Relaxed structures from a DFT study of interstitial Zn at the Ga core of the 30° Shockley partial in GaP (F-43m)

They can include metastable forms and reference structures, such as a clean host or a free molecule. Learned potentials proposed many of the starting structures, and made any amorphous part.

The defect in the dipole's cell (Ga288P288Zn, charge +2), relaxed in r2SCAN:
577
Lattice="20.6184 -18.908 0.9328 19.5518 18.908 -0.8187 0 0 15.4207" pbc="T T T"
P 12.016 9.043 -0.349
Ga 27.619 9.826 -0.28
P 16.532 5.893 -0.181
Ga 25.428 6.684 -0.195
P 18.738 9.032 -0.163
P 25.407 9.035 -0.202
Ga 14.261 9.816 -0.231
Ga 20.964 9.816 -0.155
P 14.29 12.188 -0.209
Ga 16.594 3.537 -0.116
Ga 23.27 3.534 -0.096
P 23.217 5.89 -0.149
Ga 18.761 6.673 -0.149
P 20.969 12.175 -0.123
Ga 16.534 12.965 -0.133
Ga 23.189 12.961 -0.149
P 16.596 15.33 -0.052
P 23.212 15.319 -0.078
Ga 14.625 0.395 0.048
Ga 18.84 16.134 -0.027
P 12.47 -0.444 0.137
Ga 25.795 -2.776 0.211
Ga 12.492 -2.809 0.273
Ga 10.315 -6.059 0.447
P 30.463 -3.405 0.402
Ga 30.423 -5.864 0.47
P 10.345 -3.745 0.453
P 8.07 -6.742 0.566
Ga 5.864 -2.79 0.683
P 5.905 -0.413 0.816
Ga 32.785 -2.808 0.87
Ga 3.759 0.426 0.919
P 39.63 -0.404 1.048
Ga 37.431 0.408 1.103
P 4.06 2.773 1.15
Ga 6.331 3.542 1.214
P 32.951 -0.379 1.267
P 6.386 5.905 1.315
Ga 33.178 3.62 1.439
P 33.206 5.961 1.477
Ga 8.64 6.659 1.495
P 9.211 -0.603 1.611
P 10.983 2.695 1.62
P 30.964 2.902 1.618
Ga 28.746 6.747 1.624
P 28.741 9.085 1.635
Ga 10.895 9.848 1.555
Ga 13.211 3.527 1.727
P 13.16 5.889 1.653
P 26.552 5.912 1.725
Ga 15.398 6.672 1.731
P 15.387 9.035 1.709
Ga 24.295 9.816 1.734
P 28.949 -0.401 1.816
P 17.72 2.745 1.835
P 24.393 2.75 1.838
Ga 19.941 3.531 1.845
Ga 26.589 3.556 1.776
P 19.88 5.888 1.787
Ga 22.101 6.674 1.779
P 22.077 9.031 1.769
Ga 17.622 9.816 1.762
P 17.641 12.179 1.795
P 24.293 12.171 1.762
Ga 19.871 12.968 1.814
Ga 24.502 0.395 1.938
P 19.922 15.33 1.893
Ga 22.149 16.131 1.877
P 15.649 -0.401 2.029
P 22.306 -0.407 1.974
Ga 11.302 0.372 1.99
Ga 17.86 0.391 1.986
P 18.011 -16.137 2.115
Ga 20.242 -15.339 2.083
P 20.222 -3.546 2.107
Ga 15.776 -2.758 2.129
Ga 22.441 -2.765 2.111
P 20.299 -12.98 2.159
Ga 15.872 -12.171 2.218
Ga 22.533 -12.195 2.17
P 15.869 -9.821 2.242
P 22.552 -9.833 2.198
Ga 24.789 -9.053 2.241
Ga 18.091 -9.04 2.199
P 18.065 -6.685 2.184
P 24.781 -6.688 2.214
Ga 20.288 -5.904 2.169
P 13.571 -3.561 2.218
P 26.973 -3.537 2.188
Ga 13.612 -5.918 2.26
Ga 27.018 -5.904 2.285
Ga 9.189 -2.89 2.303
Ga 29.215 -2.764 2.275
P 29.279 -9.864 2.386
Ga 11.417 -9.067 2.371
P 11.403 -6.721 2.397
P 31.54 -6.669 2.444
Ga 30.984 0.71 2.438
Ga 6.956 -5.961 2.507
P 6.973 -3.61 2.557
Ga 7.211 0.39 2.625
Ga 33.801 -5.946 2.654
P 33.888 -3.579 2.782
Ga 36.141 -2.784 2.832
P 2.733 -0.408 2.851
Ga 0.541 0.408 2.903
P 36.352 -0.419 3.026
P 7.498 2.708 3.13
Ga 34.195 0.409 3.204
P 34.258 2.782 3.334
Ga 32.102 6.736 3.423
Ga 9.778 3.442 3.473
P 9.773 5.833 3.454
P 29.862 6.032 3.545
P 12.016 9.037 3.508
Ga 29.89 3.718 3.56
Ga 12.011 6.655 3.556
Ga 14.262 9.807 3.629
Ga 27.626 9.843 3.578
P 14.346 2.74 3.696
P 27.736 2.772 3.686
Ga 16.582 3.528 3.741
P 16.525 5.887 3.675
P 23.223 5.894 3.706
Ga 18.756 6.672 3.706
Ga 25.435 6.691 3.656
P 18.739 9.033 3.692
P 25.413 9.045 3.652
Ga 20.966 9.82 3.699
P 14.291 12.175 3.658
P 20.98 12.182 3.731
Ga 16.532 12.958 3.728
Ga 23.204 12.973 3.705
Ga 27.814 0.409 3.843
P 21.069 2.745 3.783
Ga 23.277 3.538 3.758
P 16.599 15.323 3.822
P 23.257 15.336 3.775
Ga 18.835 16.127 3.839
P 19 -0.402 3.909
P 25.631 -0.409 3.877
Ga 14.47 0.39 3.925
Ga 21.203 0.39 3.892
P 21.337 -16.136 4.003
Ga 23.578 -15.338 4.017
Ga 19.109 -2.759 4.025
P 12.227 -0.418 4.034
Ga 16.926 -15.33 4.063
P 16.969 -12.972 4.13
P 23.643 -12.979 4.101
Ga 19.195 -12.186 4.096
P 19.203 -9.827 4.123
Ga 21.433 -9.045 4.122
P 21.414 -6.685 4.104
Ga 16.954 -5.903 4.113
Ga 23.646 -5.909 4.127
P 16.898 -3.547 4.054
P 23.59 -3.547 4.055
Ga 12.437 -2.771 4.132
Ga 25.82 -2.766 4.087
Ga 25.887 -12.201 4.165
P 25.917 -9.833 4.183
Ga 14.763 -9.043 4.181
P 14.738 -6.692 4.172
P 28.173 -6.671 4.24
P 12.548 -9.836 4.265
Ga 28.161 -9.054 4.29
Ga 10.259 -5.897 4.312
Ga 30.414 -5.856 4.339
P 10.219 -3.509 4.323
P 30.449 -3.456 4.265
P 8.059 -6.715 4.425
Ga 5.937 -2.791 4.533
P 6.183 -0.424 4.628
Ga 32.736 -2.755 4.68
Ga 3.937 0.398 4.746
P 39.602 -0.411 4.923
Ga 31.018 0.638 4.89
Ga 37.42 0.407 4.988
P 4.089 2.76 4.996
P 33.067 -0.421 5.091
Ga 6.348 3.53 5.056
P 6.394 5.897 5.159
Ga 33.201 3.639 5.284
P 33.215 5.976 5.333
Ga 8.644 6.656 5.344
Ga 10.895 9.845 5.41
P 10.94 2.67 5.5
P 30.997 2.904 5.452
P 13.148 5.871 5.512
Ga 28.746 6.751 5.49
P 28.741 9.088 5.495
Ga 13.19 3.502 5.592
Ga 26.597 3.552 5.607
P 19.88 5.89 5.639
P 26.554 5.91 5.575
Ga 15.391 6.66 5.589
Ga 22.099 6.675 5.63
P 15.384 9.025 5.567
P 22.075 9.031 5.623
Ga 17.62 9.81 5.619
Ga 24.292 9.816 5.587
P 24.287 12.168 5.622
P 29.056 -0.358 5.745
P 17.721 2.747 5.685
P 24.4 2.748 5.689
Ga 19.94 3.534 5.694
P 17.643 12.174 5.652
Ga 19.874 12.966 5.668
P 19.932 15.329 5.746
Ga 22.158 16.136 5.722
P 15.664 -0.406 5.824
P 22.32 -0.404 5.835
Ga 17.865 0.392 5.804
Ga 24.526 0.392 5.805
Ga 20.241 -15.334 5.942
P 18.012 -16.136 5.973
P 20.299 -12.976 6.016
Ga 22.531 -12.186 6.027
P 18.069 -6.68 6.043
Ga 20.293 -5.9 6.026
P 13.571 -3.566 6.039
P 20.234 -3.542 5.964
Ga 15.774 -2.762 5.967
Ga 22.457 -2.762 5.966
Ga 11.172 0.363 6.039
Ga 15.882 -12.164 6.073
P 15.874 -9.814 6.101
P 22.553 -9.826 6.053
Ga 18.097 -9.035 6.057
Ga 24.791 -9.048 6.099
P 24.786 -6.682 6.071
Ga 13.615 -5.921 6.099
Ga 27.024 -5.897 6.142
P 26.993 -3.525 6.051
Ga 29.228 -2.711 6.105
P 29.281 -9.869 6.241
Ga 11.418 -9.069 6.19
P 11.406 -6.726 6.187
P 31.535 -6.678 6.299
Ga 6.95 -5.971 6.379
Ga 9.157 -2.888 6.373
Ga 33.789 -5.938 6.509
P 6.949 -3.626 6.454
P 33.849 -3.57 6.602
P 2.763 -0.401 6.65
Ga 36.111 -2.781 6.687
Ga 0.563 0.407 6.726
Ga 7.081 0.408 6.68
P 36.321 -0.414 6.909
Ga 34.152 0.433 6.997
P 7.46 2.736 7.007
P 9.153 -0.597 7.059
P 34.264 2.791 7.18
Ga 9.755 3.461 7.343
P 9.764 5.844 7.313
Ga 32.096 6.752 7.273
Ga 29.869 3.647 7.379
P 29.875 5.983 7.394
Ga 12.009 6.657 7.412
P 12.016 9.035 7.362
Ga 27.619 9.827 7.44
P 27.709 2.787 7.547
P 16.531 5.893 7.531
Ga 25.426 6.688 7.503
P 18.739 9.032 7.549
P 25.406 9.038 7.504
Ga 14.26 9.812 7.483
P 14.289 12.181 7.509
Ga 27.866 0.438 7.637
P 14.369 2.74 7.55
P 21.06 2.743 7.632
Ga 16.592 3.537 7.594
Ga 23.269 3.536 7.605
P 23.216 5.892 7.557
Ga 18.76 6.673 7.561
Ga 20.964 9.815 7.555
P 20.97 12.175 7.589
Ga 16.532 12.962 7.581
Ga 23.19 12.961 7.563
P 23.215 15.319 7.636
P 25.674 -0.398 7.737
Ga 21.168 0.386 7.736
P 16.598 15.328 7.668
Ga 18.842 16.131 7.69
P 12.468 -0.443 7.847
P 18.958 -0.4 7.76
Ga 14.622 0.395 7.758
P 21.343 -16.137 7.854
Ga 16.934 -15.328 7.921
Ga 23.586 -15.342 7.862
P 23.646 -12.982 7.949
P 16.88 -3.542 7.907
P 23.6 -3.541 7.911
Ga 19.095 -2.757 7.874
Ga 25.833 -2.758 7.949
P 16.972 -12.972 7.986
Ga 19.197 -12.185 7.953
Ga 25.891 -12.211 8.014
P 19.207 -9.826 7.979
P 25.917 -9.841 8.037
Ga 14.752 -9.038 8.036
Ga 21.436 -9.043 7.979
P 14.723 -6.685 8.029
P 21.419 -6.683 7.959
Ga 16.943 -5.9 7.968
Ga 23.65 -5.904 7.985
Ga 12.491 -2.809 7.984
P 12.528 -9.81 8.12
Ga 28.159 -9.059 8.144
P 28.167 -6.676 8.097
P 30.422 -3.466 8.103
Ga 10.314 -6.058 8.159
Ga 30.408 -5.865 8.192
P 10.344 -3.745 8.164
P 8.07 -6.741 8.282
Ga 5.866 -2.79 8.396
Ga 32.695 -2.785 8.513
P 5.907 -0.413 8.531
Ga 3.761 0.425 8.636
P 39.637 -0.407 8.774
Ga 37.439 0.403 8.838
P 32.945 -0.41 8.854
P 4.06 2.772 8.862
Ga 6.331 3.541 8.926
P 6.385 5.902 9.025
Ga 33.215 3.639 9.128
P 33.208 5.973 9.179
Ga 8.639 6.657 9.207
P 9.213 -0.603 9.323
Ga 30.955 0.638 9.25
P 10.983 2.695 9.331
P 30.988 2.918 9.318
Ga 28.754 6.726 9.341
Ga 10.893 9.843 9.263
Ga 13.211 3.527 9.438
P 13.16 5.889 9.365
P 26.545 5.928 9.425
Ga 15.398 6.672 9.444
P 15.386 9.035 9.422
P 28.745 9.069 9.351
Ga 24.295 9.816 9.443
P 17.719 2.745 9.544
P 24.384 2.75 9.536
Ga 26.569 3.583 9.458
P 19.88 5.888 9.496
Ga 22.1 6.674 9.487
P 22.077 9.031 9.479
Ga 17.621 9.815 9.474
P 17.64 12.178 9.508
P 24.294 12.171 9.472
Ga 19.871 12.966 9.527
P 28.957 -0.394 9.638
Ga 24.488 0.392 9.624
Ga 19.939 3.531 9.551
P 19.923 15.328 9.607
Ga 22.15 16.13 9.59
P 15.647 -0.401 9.737
P 22.293 -0.408 9.664
Ga 11.303 0.372 9.701
Ga 17.856 0.39 9.692
P 18.016 -16.138 9.83
Ga 20.246 -15.338 9.797
P 20.222 -3.546 9.809
Ga 15.775 -2.759 9.838
Ga 22.441 -2.765 9.81
P 20.3 -12.979 9.872
Ga 15.879 -12.168 9.925
Ga 22.534 -12.194 9.882
P 22.553 -9.832 9.909
Ga 18.092 -9.039 9.909
P 18.064 -6.684 9.892
P 24.782 -6.685 9.928
Ga 20.287 -5.903 9.877
P 13.57 -3.562 9.928
P 26.988 -3.527 9.917
P 15.869 -9.819 9.951
Ga 24.789 -9.051 9.954
Ga 13.611 -5.92 9.97
Ga 27.02 -5.898 10.001
Ga 9.19 -2.89 10.016
Ga 29.245 -2.761 9.993
P 29.278 -9.87 10.1
Ga 11.417 -9.07 10.082
P 11.403 -6.724 10.108
P 31.532 -6.684 10.151
Ga 6.956 -5.96 10.221
P 6.975 -3.61 10.27
Ga 7.214 0.39 10.337
Ga 33.781 -5.93 10.355
P 33.841 -3.557 10.443
Ga 36.1 -2.781 10.527
P 2.733 -0.409 10.568
Ga 0.54 0.406 10.624
P 36.27 -0.408 10.73
Ga 34.09 0.441 10.818
P 7.499 2.709 10.841
P 34.247 2.795 11.037
Ga 32.098 6.719 11.135
Ga 9.779 3.443 11.185
P 9.773 5.833 11.166
P 12.015 9.039 11.219
Ga 29.845 3.625 11.285
P 29.872 5.961 11.255
Ga 12.012 6.658 11.268
Ga 14.258 9.818 11.337
Ga 27.628 9.837 11.289
P 14.347 2.74 11.408
P 27.666 2.808 11.384
P 16.526 5.886 11.386
P 23.221 5.894 11.414
Ga 18.757 6.67 11.417
Ga 25.43 6.695 11.364
P 18.74 9.031 11.404
P 25.412 9.047 11.361
Ga 20.967 9.818 11.41
P 14.283 12.19 11.36
P 20.98 12.18 11.442
Ga 16.525 12.965 11.433
Ga 23.204 12.97 11.417
Ga 27.706 0.471 11.462
P 21.065 2.743 11.488
Ga 16.584 3.526 11.453
Ga 23.271 3.538 11.462
P 16.58 15.331 11.518
P 23.258 15.334 11.487
Ga 18.82 16.129 11.543
P 18.994 -0.405 11.614
P 25.565 -0.418 11.565
Ga 14.472 0.39 11.636
Ga 21.195 0.386 11.591
P 21.336 -16.137 11.718
Ga 23.577 -15.339 11.729
Ga 19.107 -2.762 11.73
P 12.229 -0.419 11.745
Ga 16.925 -15.331 11.773
P 16.963 -12.974 11.841
P 23.642 -12.98 11.812
Ga 19.191 -12.189 11.807
P 19.198 -9.83 11.834
Ga 21.428 -9.049 11.832
P 21.405 -6.69 11.813
Ga 16.951 -5.908 11.822
Ga 23.635 -5.912 11.838
P 16.895 -3.551 11.762
P 23.567 -3.552 11.756
Ga 12.439 -2.772 11.844
Ga 25.795 -2.778 11.809
Ga 25.885 -12.202 11.875
P 25.914 -9.836 11.894
Ga 14.758 -9.052 11.891
P 14.735 -6.7 11.882
P 12.542 -9.85 11.975
Ga 28.157 -9.049 11.998
P 28.167 -6.67 11.954
Ga 10.259 -5.9 12.023
Ga 30.407 -5.838 12.032
P 10.221 -3.511 12.034
P 30.429 -3.466 11.976
P 8.061 -6.72 12.135
Ga 5.937 -2.79 12.244
P 6.185 -0.423 12.34
Ga 32.68 -2.769 12.356
Ga 3.941 0.398 12.457
P 39.565 -0.407 12.627
P 32.926 -0.397 12.704
Ga 37.37 0.406 12.687
P 4.091 2.76 12.707
Ga 6.349 3.531 12.766
P 6.395 5.899 12.869
Ga 33.185 3.618 13.004
P 33.2 5.957 13.048
Ga 8.644 6.66 13.055
Ga 10.894 9.853 13.12
P 10.942 2.671 13.211
P 30.972 2.865 13.194
P 13.149 5.873 13.224
Ga 28.752 6.727 13.197
P 28.744 9.069 13.199
P 28.792 -0.398 13.332
Ga 30.88 0.547 13.256
Ga 13.192 3.503 13.303
Ga 26.566 3.572 13.332
P 26.545 5.921 13.287
Ga 15.391 6.663 13.298
Ga 22.101 6.672 13.342
P 15.383 9.03 13.274
P 22.075 9.028 13.334
Ga 17.619 9.813 13.327
Ga 24.293 9.812 13.3
P 24.288 12.165 13.333
P 17.724 2.744 13.396
P 24.38 2.748 13.398
Ga 19.943 3.53 13.407
P 19.882 5.887 13.351
P 17.64 12.178 13.357
Ga 19.871 12.967 13.376
P 19.926 15.331 13.449
Ga 22.153 16.137 13.428
P 15.667 -0.408 13.535
P 22.29 -0.411 13.541
Ga 17.87 0.389 13.517
Ga 24.485 0.389 13.499
P 17.998 -16.139 13.686
Ga 20.231 -15.339 13.653
P 20.291 -12.981 13.727
Ga 22.524 -12.193 13.738
Ga 20.285 -5.907 13.736
P 20.221 -3.549 13.673
Ga 15.776 -2.764 13.678
Ga 22.442 -2.769 13.672
Ga 15.87 -12.176 13.786
P 15.865 -9.825 13.813
P 22.544 -9.836 13.764
Ga 24.779 -9.058 13.808
Ga 18.089 -9.043 13.768
P 18.061 -6.687 13.754
P 24.767 -6.7 13.78
Ga 13.615 -5.925 13.809
Ga 26.992 -5.886 13.84
P 13.573 -3.568 13.75
P 26.937 -3.541 13.757
Zn 29.133 -2.747 13.755
Ga 11.175 0.363 13.75
P 29.281 -9.864 13.95
Ga 11.417 -9.077 13.902
P 11.406 -6.732 13.898
P 31.537 -6.666 13.996
Ga 6.95 -5.971 14.087
Ga 9.157 -2.888 14.083
Ga 33.788 -5.921 14.213
P 6.95 -3.626 14.163
P 33.835 -3.546 14.297
Ga 36.1 -2.778 14.388
P 2.755 -0.4 14.353
Ga 0.552 0.407 14.424
Ga 7.083 0.409 14.39
P 36.259 -0.408 14.608
Ga 34.067 0.417 14.705
P 7.462 2.737 14.717
P 9.155 -0.597 14.768
P 34.238 2.779 14.903
P 9.765 5.847 15.022
Ga 32.088 6.739 14.995
Ga 9.756 3.463 15.053
Ga 29.851 3.632 15.128
P 29.867 5.971 15.112
Ga 12.009 6.661 15.122
Ga 27.754 0.437 15.286
P 14.371 2.739 15.261
P 21.061 2.741 15.349
P 27.682 2.788 15.253
P 25.598 -0.414 15.443
Ga 30.79 -0.748 15.476
P 18.962 -0.402 15.478
Ga 21.173 0.384 15.457
P 21.341 -16.137 15.561
Ga 16.912 -15.337 15.632
Ga 23.585 -15.341 15.571
P 23.568 -3.552 15.627
P 16.88 -3.544 15.62
Ga 19.096 -2.759 15.588
P 16.961 -12.979 15.698
P 23.647 -12.98 15.658
Ga 19.188 -12.191 15.664
Ga 25.893 -12.207 15.724
P 19.199 -9.833 15.69
P 25.92 -9.835 15.745
Ga 21.428 -9.05 15.689
Ga 14.749 -9.043 15.748
P 14.722 -6.689 15.74
P 21.408 -6.691 15.671
Ga 16.941 -5.902 15.68
Ga 23.638 -5.912 15.691
P 12.526 -9.819 15.833
P 28.169 -6.655 15.796
Ga 28.164 -9.046 15.851
